First-principles data

* α-zirconium(II) iodide [P2$_1$/m, #11]: r²SCAN+rVV10 m$_e$*[010] 0.44 m_0, a-axis electron effective mass 2.0 m_0